a shorted capacitor of polar (Pca21) Hf0.5Zr0.5O2 (001) between O-ended RuO2(100) electrodes, 8 cation planes thick, ordered alloy, rutile RuO2 strained to fit the film, abrupt single-domain model, polarization counted from cubic fluorite, with 1 O removed for each outermost cation at its top interface, polarized toward the top interface, at the interface that the polarization points away from; r²SCAN+rVV10 (remark: not checked against measurements; an electrode reconstructed; the film reconstructed here); interfacial O–Ru contact density (O in the film, Ru in the electrode) 7.6 per nm²; minimum d(O–Ru) across the interface (film O, electrode Ru) 1.82 Å; average O–Ru contact length (O in the film, Ru in the electrode) 1.91 Å; interfacial Hf–O contact density (Hf in the film, O in the electrode) 6.3 per nm²; minimum d(Hf–O) across the interface (film Hf, electrode O) 2.12 Å; average Hf–O contact length (Hf in the film, O in the electrode) 2.35 Å